Computed values

1. the reaction Ru(dmpd)2* → Ru(CH3C(CH)CHC(CH2)CH3)(dmpd)* + H* on Ru(0001) precovered with 10.1 H per nm², 1.59 nm² cell, dmpd: 2,4-dimethylpentadienyl: harmonic transition-state theory on r2SCAN+rVV10//rev-vdW-DF2 (remark: the same calculation in rev-vdW-DF2 missed its lab check on clean surfaces' barriers; the barrier may be too high, as the path starts above the reactants' lowest state; the search may have missed a lower arrangement of the layer; only an estimate, as no saddle converged; may be too fast, as any rise to the separated fragments isn't counted) log10 of the forward rate constant in s⁻¹ (200 °C) 10.0, log10 of the forward rate constant in s⁻¹ (300 °C) 10.5, log10 of the forward rate constant in s⁻¹ (400 °C) 10.8
2. C2H2* dissociation to 2 CH* on Mo(110): harmonic transition-state theory on optB88-vdW//rev-vdW-DF2 (remark: the same calculation in rev-vdW-DF2 missed its lab check on barriers) log10 of the forward rate constant in s⁻¹ (200 °C) 2.6, log10 of the forward rate constant in s⁻¹ (300 °C) 4.5, log10 of the forward rate constant in s⁻¹ (400 °C) 5.8, log10 of the backward rate constant in s⁻¹ (300 °C, per site at unit coverages) 2.9, log10 of the reaction probability per collision from the gas (300 °C) 0.0